crystal  symmetry  case  method  remark  result
β-silicon nitride  -  (Mg_Si + Mg_Si) complex, in its lowest form at each charge  r2SCAN meta-GGA  the pair may not be bound; not checked against measurements  relaxation volume ΔV_rel of the -3 charge state, Fermi energy at the valence band edge 20.3 Å3; relaxation volume at charge -3, Fermi level at the bottom of the conduction band 13.3 Å3
m-zirconia  -  (La_Zr + C_O) complex, in its lowest form at each charge  r2SCAN meta-GGA  not checked against measurements  relaxation volume in charge state 0 18.8 Å3
wurtzite gallium nitride  -  (Ca_Ga + Ca_Ga) complex, in its lowest form at each charge  DD-r2SCAN  not checked against measurements  relaxation volume ΔV_rel of the -1 charge state, Fermi energy at the valence band edge 22.2 Å3; relaxation volume at charge -1, Fermi level at the bottom of the conduction band 16.1 Å3; strain derivative of the defect formation energy, dE_f/dε, for biaxial tension in the (001) plane, q = -1, EF at the VBM -525 meV/%; dE_f/dε for uniaxial stress ∥ [100] (ε > 0 in tension, q = -1, EF = E_VBM, min. over orientations) -180 meV/%; max ∂E_form/∂ε for [100] uniaxial stress, tension positive, maximum taken over orientations, charge state q = -1, εF = VBM -175 meV/%
α-quartz silica  P3_221, trigonal  (V_Si + V_O) complex, in its lowest form at each charge  HSE06 hybrid DFT  depends on the cell's size; not checked against measurements  relaxation volume ΔV_rel of the -2 charge state, Fermi energy at the valence band edge -100.2 Å3; relaxation volume at charge -2, Fermi level at the bottom of the conduction band -133.9 Å3; strain derivative of the defect formation energy, dE_f/dε, for biaxial tension in the (001) plane, q = -2, EF at the VBM 396 meV/%; dE_f/dε for uniaxial stress ∥ [100] (ε > 0 in tension, q = -2, EF = E_VBM, min. over orientations) 11 meV/%; max ∂E_form/∂ε for [100] uniaxial stress, tension positive, maximum taken over orientations, charge state q = -2, εF = VBM 414 meV/%
rutile tin dioxide  P4_2/mnm, tetragonal  (N_O + In_Sn) complex, in its lowest form at each charge  HSE06 hybrid DFT  not checked against measurements  relaxation volume ΔV_rel of the +3 charge state, Fermi energy at the valence band edge 11.4 Å3; relaxation volume at charge +3, Fermi level at the bottom of the conduction band 37.9 Å3
rhombohedral lanthanum aluminate  R-3c, rhombohedral  (V_La + Si_Al) complex, in its lowest form at each charge  HSEsol  rough, as the host's stress is far from linear; not checked against measurements  relaxation volume ΔV_rel of the -1 charge state, Fermi energy at the valence band edge -6.0 Å3; relaxation volume at charge -1, Fermi level at the bottom of the conduction band -4.3 Å3
alpha-alumina  -  (Mg_Al + C_O) complex, in its lowest form at each charge  r2SCAN meta-GGA  not checked against measurements  relaxation volume ΔV_rel of the -1 charge state, Fermi energy at the valence band edge 9.9 Å3; relaxation volume at charge -1, Fermi level at the bottom of the conduction band 2.0 Å3
bixbyite scandium oxide  -  (V_Sc + Sn_Sc) complex, in the lowest form on its migration path  GGA-PBEsol  a rival form or path lies close; not checked against measurements  relaxation volume ΔV_rel of the -2 charge state, Fermi energy at the valence band edge 8.4 Å3; relaxation volume at charge -2, Fermi level at the bottom of the conduction band 6.5 Å3
cubic boron arsenide  F-43m, cubic  (Be_B + As_B) complex, in its lowest form at each charge  r2SCAN meta-GGA  not checked against measurements  relaxation volume in charge state 0 23.1 Å3; min. slope of formation energy vs. (001) biaxial tensile strain across orientational variants of the defect, charge 0 -318 meV/%; maximum dE_f/dε over defect orientations for biaxial tensile strain in the (001) plane, charge state 0 -299 meV/%; lowest slope of formation energy vs. tensile strain among defect orientations, uniaxial stress along [110], charge 0 -165 meV/%; strain derivative of the defect formation energy for uniaxial stress along [110] (tensile strain positive), charge state 0, maximum over defect orientations -129 meV/%
4H-silicon carbide  -  complex formed by a vanadium atom occupying a silicon lattice site and a phosphorus atom occupying a silicon lattice site, in its lowest form at each charge  DD-r2SCAN  not checked against measurements  relaxation volume in charge state 0 3.4 Å3; formation energy sensitivity to equibiaxial tensile strain in the (001) plane for the defect with charge 0, ∂E_form/∂ε -128 meV/%; lowest slope of formation energy vs. tensile strain among defect orientations, uniaxial stress along [100], charge 0 -68 meV/%; strain derivative of the defect formation energy for uniaxial stress along [100] (tensile strain positive), charge state 0, maximum over defect orientations -40 meV/%
calcium fluoride  Fm-3m, cubic  (V_Ca + La_Ca) complex, in its lowest form at each charge  HSE06 hybrid DFT  not checked against measurements  relaxation volume ΔV_rel of the -1 charge state, Fermi energy at the valence band edge 21.4 Å3; relaxation volume at charge -1, Fermi level at the bottom of the conduction band 9.2 Å3; biaxial strain coefficient of the defect formation energy ((001) plane, tensile positive), lowest value over all orientations, charge state -1, Fermi energy at the valence-band edge -172 meV/%; (dE_f/dε_∥)_max over orientations, (001) biaxial strain, tension positive, q = -1, EF = E_VBM -149 meV/%; dE_f/dε for uniaxial stress ∥ [110] (ε > 0 in tension, q = -1, EF = E_VBM, min. over orientations) -45 meV/%; max ∂E_form/∂ε for [110] uniaxial stress, tension positive, maximum taken over orientations, charge state q = -1, εF = VBM -32 meV/%
cuprous oxide  Pn-3m, cubic  (N_O + Cl_O) complex, in its lowest form at each charge  HSE06 hybrid DFT  not checked against measurements  relaxation volume in charge state 0 15.4 Å3; min. slope of formation energy vs. (001) biaxial tensile strain across orientational variants of the defect, charge 0 -64 meV/%; maximum dE_f/dε over defect orientations for biaxial tensile strain in the (001) plane, charge state 0 -18 meV/%; lowest slope of formation energy vs. tensile strain among defect orientations, uniaxial stress along [110], charge 0 -29 meV/%; strain derivative of the defect formation energy for uniaxial stress along [110] (tensile strain positive), charge state 0, maximum over defect orientations -2 meV/%
zinc-blende ZnSe  F-43m, cubic  As_Se, in its lowest form at each charge  r2SCAN meta-GGA  the spin is unsure; not checked against measurements  relaxation volume ΔV_rel of the +1 charge state, Fermi energy at the valence band edge 18.0 Å3; relaxation volume at charge +1, Fermi level at the bottom of the conduction band 28.5 Å3; biaxial strain coefficient of the defect formation energy ((001) plane, tensile positive), lowest value over all orientations, charge state +1, Fermi energy at the valence-band edge -100 meV/%; (dE_f/dε_∥)_max over orientations, (001) biaxial strain, tension positive, q = +1, EF = E_VBM 19 meV/%; dE_f/dε for uniaxial stress ∥ [110] (ε > 0 in tension, q = +1, EF = E_VBM, min. over orientations) -52 meV/%; max ∂E_form/∂ε for [110] uniaxial stress, tension positive, maximum taken over orientations, charge state q = +1, εF = VBM 44 meV/%
zinc-blende GaAs  F-43m  C on As's site next to Ga on As's site, in its lowest form at each charge  r2SCAN meta-GGA  the spin is unsure  relaxation volume ΔV_rel of the -1 charge state, Fermi energy at the valence band edge -23.9 Å3; relaxation volume at charge -1, Fermi level at the bottom of the conduction band -41.6 Å3; biaxial strain coefficient of the defect formation energy ((001) plane, tensile positive), lowest value over all orientations, charge state -1, Fermi energy at the valence-band edge 40 meV/%; (dE_f/dε_∥)_max over orientations, (001) biaxial strain, tension positive, q = -1, EF = E_VBM 166 meV/%; dE_f/dε for uniaxial stress ∥ [110] (ε > 0 in tension, q = -1, EF = E_VBM, min. over orientations) 34 meV/%; max ∂E_form/∂ε for [110] uniaxial stress, tension positive, maximum taken over orientations, charge state q = -1, εF = VBM 114 meV/%
rock-salt magnesium oxide  -  Pt_i, in the lowest form on its migration path  r2SCAN meta-GGA  not checked against measurements  relaxation volume in charge state 0 36.4 Å3
hexagonal La2O3  P-3m1  Y on La's site next to interstitial O, in its lowest form at each charge  DD-r2SCAN  not checked against measurements  relaxation volume in charge state 0 6.8 Å3; formation energy sensitivity to equibiaxial tensile strain in the (001) plane for the defect with charge 0, ∂E_form/∂ε -6 meV/%; lowest slope of formation energy vs. tensile strain among defect orientations, uniaxial stress along [100], charge 0 -35 meV/%; strain derivative of the defect formation energy for uniaxial stress along [100] (tensile strain positive), charge state 0, maximum over defect orientations 18 meV/%